When the lithium cobalt iron sulfide Li3CoFeS4 in Cm is calculated with r2SCAN meta-GGA, the density is 2.67 g/cm³, the energy above competing phases is 86 meV/atom and the cohesive energy is 3.84 eV/atom.